DFT results

[MACE-MPA-0 (machine-learned potential)] V2Al5Fe intermetallic in Cmmm, No. 65 (remark: without LO-TO splitting): highest-frequency Γ mode without LO–TO splitting = 330 cm^-1
[MACE-MPA-0 (machine-learned potential)] S3Se4SnZn6 in Cm, No. 8 (remark: without LO-TO splitting): highest-frequency Γ mode without LO–TO splitting = 311 cm^-1
[SevenNet-0 (machine-learned potential)] PbFI, sheet, +2% uniaxial strain in its plane, at right angles to a shortest lattice vector, other dimensions held (remark: without LO-TO splitting): highest-frequency Γ mode without LO–TO splitting = 238 cm^-1
[PBEsol] ScAuTe2 in R-3m (remark: without LO-TO splitting): highest-frequency Γ mode without LO–TO splitting = 194 cm^-1
[vdW-DF-C09] SiH8 in I-4m2, at 0.5 GPa (remark: without LO-TO splitting): highest-frequency Γ mode without LO–TO splitting = 4091 cm^-1
[PET-OMat-S (machine-learned potential)] CuMoO4 in C2/c (remark: without LO-TO splitting): highest-frequency Γ mode without LO–TO splitting = 796 cm^-1
[MACE-MPA-0 (machine-learned potential)] YFeGe in P4/nmm (remark: doubtful: it relaxed to a cell whose proportions differ from the given one's by over 8%; without LO-TO splitting): highest-frequency Γ mode without LO–TO splitting = 198 cm^-1
[SevenNet-l3i5 (machine-learned potential)] CuInSn6 intermetallic in R-3, No. 148 (remark: doubtful: it relaxed to a cell whose proportions differ from the given one's by over 8%; without LO-TO splitting): highest-frequency Γ mode without LO–TO splitting = 150 cm^-1
[PET-MAD-S 1.6 (machine-learned potential)] LiBGeS4 in I-4 (remark: without LO-TO splitting): highest-frequency Γ mode without LO–TO splitting = 648 cm^-1
[PET-OMat-S (machine-learned potential)] titanium ruthenium germanide TiRu4Ge3 in I4/mmm, No. 139 (remark: without LO-TO splitting): highest-frequency Γ mode without LO–TO splitting = 319 cm^-1
[rVV10] C20H14F4O4 in P-1, No. 2, P = 2 GPa (remark: without LO-TO splitting): highest-frequency Γ mode without LO–TO splitting = 3194 cm^-1
[MACE-MPA-0 (machine-learned potential)] Pt6FeCo5 in Immm (remark: without LO-TO splitting): highest-frequency Γ mode without LO–TO splitting = 190 cm^-1
[SevenNet-0 (machine-learned potential)] ScPtCu2 intermetallic in P4/mmm, No. 123 (remark: doubtful: it relaxed to a cell whose proportions differ from the given one's by over 8%; without LO-TO splitting): highest-frequency Γ mode without LO–TO splitting = 203 cm^-1
[PET-MAD-S 1.6 (machine-learned potential)] GeP3Zr2 in P-4m2, No. 115 (remark: without LO-TO splitting): highest-frequency Γ mode without LO–TO splitting = 311 cm^-1
[PBEsol] barium palladium selenide Ba2PdSe in R-3m, No. 166 (remark: without LO-TO splitting): highest-frequency Γ mode without LO–TO splitting = 120 cm^-1
[vdW-DF2] Ta2MnIn intermetallic in P4/mmm, No. 123 (remark: without LO-TO splitting): highest-frequency Γ mode without LO–TO splitting = 202 cm^-1